Calculated properties

| Crystal | Case | Theory | Remark | Result |
|---|---|---|---|---|
| O vacancy near the interface of amorphous Al2O3 on cubic bixbyite In2O3(001) | 1.9 Å into the amorphous Al2O3 from interface 1, total charge +2, reaction: H in the O vacancy + H on a nearby anion → the vacancy + H2 | HISS + transition-state theory with a kT/h prefactor | one path at one site in one model; not checked against measurements | decadic logarithm of the forward rate constant in 1/s, corrected for zero-point energy, at 125 °C -9.1; decadic logarithm of the forward rate constant in 1/s, corrected for zero-point energy, at 400 °C 0.1; base-10 logarithm of the reverse rate constant (s⁻¹) including zero-point energy at 125 °C 4.6; base-10 logarithm of the reverse rate constant (s⁻¹) including zero-point energy at 400 °C 8.2 |
| a regular Ge-Ge bond near the interface of nitrided GeO2 on Ge(001) | 1.1 Å into the Ge from interface 2, total charge 0, reaction: among the atoms of Ge-Ge + HF, a step that breaks Ge-Ge and F-H and forms Ge-H, Ge-H and Ge-F | r2SCAN + transition-state theory with a kT/h prefactor | one path at one site in one model; a more direct path may be much lower; not checked against measurements | decadic logarithm of the forward rate constant in 1/s, corrected for zero-point energy, at 125 °C -7.0; decadic logarithm of the forward rate constant in 1/s, corrected for zero-point energy, at 400 °C 1.4; base-10 logarithm of the reverse rate constant (s⁻¹) including zero-point energy at 125 °C -1.0; base-10 logarithm of the reverse rate constant (s⁻¹) including zero-point energy at 400 °C 4.9 |
| O vacancy in the vicinity of the a-InGaZn4O7/a-Al2O3 interface | 2.1 Å into the amorphous Al2O3 from interface 2, total charge +2, reaction: H in the O vacancy + H on a nearby anion → the vacancy + H2 | HSE06 + transition-state theory with a kT/h prefactor | one path at one site in one model; not checked against measurements | decadic logarithm of the forward rate constant in 1/s, corrected for zero-point energy, at 125 °C -3.5; decadic logarithm of the forward rate constant in 1/s, corrected for zero-point energy, at 400 °C 3.4 |
| O vacancy in the vicinity of the a-In3GaZn2O8/a-HfO2 interface | 1.4 Å into the amorphous HfO2 from interface 2, total charge +1, reaction: H in the O vacancy → the vacancy + H on a nearby anion | HISS + transition-state theory with a kT/h prefactor | one path at one site in one model; not checked against measurements | decadic logarithm of the forward rate constant in 1/s, corrected for zero-point energy, at 125 °C -4.3; decadic logarithm of the forward rate constant in 1/s, corrected for zero-point energy, at 400 °C 3.0; base-10 logarithm of the reverse rate constant (s⁻¹) including zero-point energy at 125 °C 2.1; base-10 logarithm of the reverse rate constant (s⁻¹) including zero-point energy at 400 °C 6.8 |
| C dangling bond back-bonded to three Si atoms near the interface of SiO2 on the polar (0001) and (000-1) faces of 4H-SiC | 0.8 Å into the 4H-SiC from interface 2, the C face, (000-1), of 4H-SiC against SiO2, total charge 0, reaction: C• + HF → C-F + H | HISS + transition-state theory with a kT/h prefactor | one path at one site in one model; not checked against measurements | decadic logarithm of the forward rate constant in 1/s, corrected for zero-point energy, at 125 °C -29.9; decadic logarithm of the forward rate constant in 1/s, corrected for zero-point energy, at 400 °C -12.2; base-10 logarithm of the reverse rate constant (s⁻¹) including zero-point energy at 125 °C 0.0; base-10 logarithm of the reverse rate constant (s⁻¹) including zero-point energy at 400 °C 5.5 |
| near-interfacial regular Si-O bond in model 2 of the amorphous SiO2/InGaZnO4 stack, both layers being amorphous | 2.1 Å into the amorphous SiO2 from interface 1, total charge 0, reaction: Si-O + H2 → Si-H + H-O | RPBE + transition-state theory with a kT/h prefactor | one path at one site in one model; may include a change elsewhere in the stack; the reactants have a lower arrangement; not checked against measurements | decadic logarithm of the forward rate constant in 1/s, corrected for zero-point energy, at 125 °C -16.3; decadic logarithm of the forward rate constant in 1/s, corrected for zero-point energy, at 400 °C -4.1 |
| threefold-coordinated Si atom (Si_3≡Si•) near the interface of HfO2/SiO2 on Si(001) | 0.4 Å into the Si from interface 1, the upper (001) face of Si against SiO2, total charge 0, reaction: Si-H → bare Si + H in a nearby bond | RPBE + transition-state theory with a kT/h prefactor | one path at one site in one model; the same calculation in HSE06 missed its lab check | decadic logarithm of the forward rate constant in 1/s, corrected for zero-point energy, at 125 °C -15.3; decadic logarithm of the forward rate constant in 1/s, corrected for zero-point energy, at 400 °C -3.6 |
| O vacancy adjacent to the Si(001)/SiO2 interface in model 2 | 5.0 Å into the amorphous SiO2 from interface 1, total charge 0, reaction: Si-Si + H2O → Si-OH + H-Si | HSE06 + transition-state theory with a kT/h prefactor | one path at one site in one model; may include a change elsewhere in the stack; not checked against measurements | decadic logarithm of the forward rate constant in 1/s, corrected for zero-point energy, at 125 °C -3.1; decadic logarithm of the forward rate constant in 1/s, corrected for zero-point energy, at 400 °C 3.7; base-10 logarithm of the reverse rate constant (s⁻¹) including zero-point energy at 125 °C -25.2; base-10 logarithm of the reverse rate constant (s⁻¹) including zero-point energy at 400 °C -9.4 |
| SiO2 on strained Si0.75Ge0.25(001), lattice-matched in-plane to Si | Si dangling bond (backed by two Si and one Ge, a centre of the Pb family) near the interface, 0.9 Å into the Si0.75Ge0.25 from interface 1, total charge 0, reaction: Si-H + HF → Si-F + H2 | RPBE + transition-state theory with a kT/h prefactor | one path at one site in one model; not checked against measurements | decadic logarithm of the forward rate constant in 1/s, corrected for zero-point energy, at 125 °C -3.2; decadic logarithm of the forward rate constant in 1/s, corrected for zero-point energy, at 400 °C 3.6 |
| a Si dangling bond (backed by two Ge and one O) near the interface of HfO2/SiO2 on Si0.75Ge0.25(001) strained to Si | 0.4 Å into the Si0.75Ge0.25 from interface 4, the lower (001) face of Si0.75Ge0.25 against SiO2, total charge 0, reaction: Si-H + HF → Si-F + H2 | HSE06 + transition-state theory with a kT/h prefactor | one path at one site in one model; the molecule starts bonded to another atom; an end point may not be fully relaxed; not checked against measurements | decadic logarithm of the forward rate constant in 1/s, corrected for zero-point energy, at 125 °C -9.5; decadic logarithm of the forward rate constant in 1/s, corrected for zero-point energy, at 400 °C -0.1 |
| a regular O atom near the interface of Al2O3 on cation-terminated In0.5Ga0.5As(001) | 0.6 Å into the amorphous Al2O3 from interface 2, the lower cation-terminated (001) face of In0.5Ga0.5As against Al2O3, total charge +1, reaction: H in a bond of the channel → H on the interface's O | HSE06 + transition-state theory with a kT/h prefactor | one path at one site in one model; the bonds that change differ from those named; not checked against measurements | decadic logarithm of the forward rate constant in 1/s, corrected for zero-point energy, at 125 °C 5.5; decadic logarithm of the forward rate constant in 1/s, corrected for zero-point energy, at 400 °C 8.8; base-10 logarithm of the reverse rate constant (s⁻¹) including zero-point energy at 125 °C -1.0; base-10 logarithm of the reverse rate constant (s⁻¹) including zero-point energy at 400 °C 4.9 |
| V_O near the HfO2/Si(001) interface | 0.3 Å into the amorphous HfO2 from interface 1, the upper (001) face of Si against HfO2, total charge 0, reaction: among the atoms of the O vacancy + H2, a step that breaks Si-H, Si-H and O-Hf and forms Si-H and Si-H | r2SCAN+rVV10 + transition-state theory with a kT/h prefactor | one path at one site in one model; a more direct path may be much lower; not checked against measurements | decadic logarithm of the forward rate constant in 1/s, corrected for zero-point energy, at 125 °C -0.3; decadic logarithm of the forward rate constant in 1/s, corrected for zero-point energy, at 400 °C 5.3; base-10 logarithm of the reverse rate constant (s⁻¹) including zero-point energy at 125 °C 3.5; base-10 logarithm of the reverse rate constant (s⁻¹) including zero-point energy at 400 °C 7.6 |
| two-Si-backed N dangling-bond trap near Si3N4 on polar-face GaN | 1.8 Å into the amorphous Si3N4 from interface 2, the N face, (000-1), of GaN against Si3N4, total charge 0, reaction: N-H → bare N + H on a nearby anion | HSE06 + transition-state theory with a kT/h prefactor | one path at one site in one model; not checked against measurements | decadic logarithm of the forward rate constant in 1/s, corrected for zero-point energy, at 125 °C -1.3; decadic logarithm of the forward rate constant in 1/s, corrected for zero-point energy, at 400 °C 4.8; base-10 logarithm of the reverse rate constant (s⁻¹) including zero-point energy at 125 °C 0.1; base-10 logarithm of the reverse rate constant (s⁻¹) including zero-point energy at 400 °C 5.6 |
| threefold-coordinated Ga with a dangling bond, bonded to two As and one O, near the interface of Al2O3 on the Ga-terminated GaAs(001) surface | 0.8 Å into the GaAs from interface 1, the upper cation-terminated (001) face of GaAs against Al2O3, total charge 0, reaction: Ga• + H2 → Ga-H + H | RPBE + transition-state theory with a kT/h prefactor | one path at one site in one model; the released atom ends up bonded, not free; the H2 is bound to the site; not checked against measurements | decadic logarithm of the forward rate constant in 1/s, corrected for zero-point energy, at 125 °C 5.8; decadic logarithm of the forward rate constant in 1/s, corrected for zero-point energy, at 400 °C 9.0; base-10 logarithm of the reverse rate constant (s⁻¹) including zero-point energy at 125 °C 6.5; base-10 logarithm of the reverse rate constant (s⁻¹) including zero-point energy at 400 °C 9.3 |
| V_O near the SiO2/GaN interface on the polar faces of GaN | 0.7 Å into the amorphous SiO2 from interface 1, the Ga face, (0001), of GaN against SiO2, total charge 0, reaction: the O vacancy + H2 → 2 H on its cations | HISS + transition-state theory with a kT/h prefactor | one path at one site in one model; not checked against measurements | decadic logarithm of the forward rate constant in 1/s, corrected for zero-point energy, at 125 °C 7.2; decadic logarithm of the forward rate constant in 1/s, corrected for zero-point energy, at 400 °C 9.8; base-10 logarithm of the reverse rate constant (s⁻¹) including zero-point energy at 125 °C -11.0; base-10 logarithm of the reverse rate constant (s⁻¹) including zero-point energy at 400 °C -1.0 |
| two-Si-backed N dangling-bond trap near Si3N4 on polar-face Al0.25Ga0.75N | 2.7 Å into the amorphous Si3N4 from interface 1, the metal face, (0001), of Al0.25Ga0.75N against Si3N4, total charge 0, reaction: N-H → bare N + H on a nearby anion | r2SCAN + transition-state theory with a kT/h prefactor | one path at one site in one model; not checked against measurements | decadic logarithm of the forward rate constant in 1/s, corrected for zero-point energy, at 125 °C 2.3; decadic logarithm of the forward rate constant in 1/s, corrected for zero-point energy, at 400 °C 6.9 |
| O vacancy in the vicinity of the a-SiO2/a-HfO2 interface | 1.5 Å into the amorphous SiO2 from interface 1, total charge +1, reaction: H in the O vacancy → the vacancy + H on a nearby anion | HSE06 + transition-state theory with a kT/h prefactor | one path at one site in one model; may include a change elsewhere in the stack; not checked against measurements | decadic logarithm of the forward rate constant in 1/s, corrected for zero-point energy, at 125 °C -17.8; decadic logarithm of the forward rate constant in 1/s, corrected for zero-point energy, at 400 °C -5.0; base-10 logarithm of the reverse rate constant (s⁻¹) including zero-point energy at 125 °C 8.8; base-10 logarithm of the reverse rate constant (s⁻¹) including zero-point energy at 400 °C 10.7 |
| Si dangling-bond defect of the Si_2O≡Si type near the interface of Al2O3 on Si(001) | 0.6 Å into the Si from interface 2, the lower (001) face of Si against Al2O3, total charge +1, reaction: Si-H + H on an anion → bare Si + H2 | r2SCAN + transition-state theory with a kT/h prefactor | one path at one site in one model; the reactants have a lower arrangement; the same calculation in HSE06 missed its lab check | decadic logarithm of the forward rate constant in 1/s, corrected for zero-point energy, at 125 °C 10.2; decadic logarithm of the forward rate constant in 1/s, corrected for zero-point energy, at 400 °C 11.5 |
| V_N near the Si2N2O/Si(001) interface | 1.4 Å into the amorphous Si2N2O from interface 1, total charge +1, reaction: among the atoms of the N vacancy + H2, a step that breaks N-Si, Si-Si and H-H and forms Si-H and Si-H | r2SCAN + transition-state theory with a kT/h prefactor | one path at one site in one model; a more direct path may be much lower; not checked against measurements | decadic logarithm of the forward rate constant in 1/s, corrected for zero-point energy, at 125 °C 1.3; decadic logarithm of the forward rate constant in 1/s, corrected for zero-point energy, at 400 °C 6.3; base-10 logarithm of the reverse rate constant (s⁻¹) including zero-point energy at 125 °C -1.2; base-10 logarithm of the reverse rate constant (s⁻¹) including zero-point energy at 400 °C 4.8 |
| host Ga-O bond close to the interface of an amorphous HfO2 film on amorphous InGaZnO4 | 1.4 Å into the amorphous InGaZnO4 from interface 1, total charge 0, reaction: among the atoms of Ga-O + HF, a step that breaks Ga-O, In-O, In-O, In-O, In-F, In-O, In-O, Zn-O, Zn-O, O-Hf, O-Hf and Hf-O and forms Ga-F, Ga-O, Ga-O, Ga-O, In-O, In-O, In-O, In-O, Zn-O, O-Hf, Hf-O, Hf-O and Hf-H | r2SCAN+rVV10 + transition-state theory with a kT/h prefactor | one path at one site in one model; a more direct path may be much lower; may include a change elsewhere in the stack; not checked against measurements | decadic logarithm of the forward rate constant in 1/s, corrected for zero-point energy, at 125 °C -3.9; decadic logarithm of the forward rate constant in 1/s, corrected for zero-point energy, at 400 °C 3.2; base-10 logarithm of the reverse rate constant (s⁻¹) including zero-point energy at 125 °C 10.6; base-10 logarithm of the reverse rate constant (s⁻¹) including zero-point energy at 400 °C 11.8 |
| O vacancy in the vicinity of the a-InGa3Zn2O8/a-Al2O3 interface | 5.1 Å into the amorphous Al2O3 from interface 2, total charge +1, reaction: H in the O vacancy → the vacancy + H on a nearby anion | r2SCAN + transition-state theory with a kT/h prefactor | one path at one site in one model; not checked against measurements | decadic logarithm of the forward rate constant in 1/s, corrected for zero-point energy, at 125 °C -10.7; decadic logarithm of the forward rate constant in 1/s, corrected for zero-point energy, at 400 °C -0.8 |
| regular Hf-O bond near the interface of orthorhombic Hf0.5Zr0.5O2(100) on amorphous SiO2 | 0.2 Å into the orthorhombic Hf0.5Zr0.5O2 from interface 1, total charge 0, reaction: among the atoms of Hf-O + H2O, a step that breaks Hf-O, O-Si and O-H and forms O-H | r2SCAN + transition-state theory with a kT/h prefactor | one path at one site in one model; a more direct path may be much lower; not checked against measurements | decadic logarithm of the forward rate constant in 1/s, corrected for zero-point energy, at 125 °C 2.5; decadic logarithm of the forward rate constant in 1/s, corrected for zero-point energy, at 400 °C 7.0; base-10 logarithm of the reverse rate constant (s⁻¹) including zero-point energy at 125 °C 5.2; base-10 logarithm of the reverse rate constant (s⁻¹) including zero-point energy at 400 °C 8.6 |
| an O vacancy near the interface of amorphous HfO2 on monolayer MoS2 | 1.1 Å into the amorphous HfO2 from interface 1, total charge +1, reaction: H in the O vacancy → the vacancy + H on a nearby anion | HSE06+D3(BJ) + transition-state theory with a kT/h prefactor | one path at one site in one model; may include a change elsewhere in the stack; not checked against measurements | decadic logarithm of the forward rate constant in 1/s, corrected for zero-point energy, at 125 °C 1.6; decadic logarithm of the forward rate constant in 1/s, corrected for zero-point energy, at 400 °C 6.5 |
| a regular Si-O bond near the interface of Si4O5N2 on Si(001) | 0.7 Å into the Si from interface 1, total charge 0, reaction: Si-O + HF → Si-F + H-O | HISS + transition-state theory with a kT/h prefactor | one path at one site in one model; not checked against measurements | decadic logarithm of the forward rate constant in 1/s, corrected for zero-point energy, at 125 °C 8.7; decadic logarithm of the forward rate constant in 1/s, corrected for zero-point energy, at 400 °C 10.6; base-10 logarithm of the reverse rate constant (s⁻¹) including zero-point energy at 125 °C -6.8; base-10 logarithm of the reverse rate constant (s⁻¹) including zero-point energy at 400 °C 1.5 |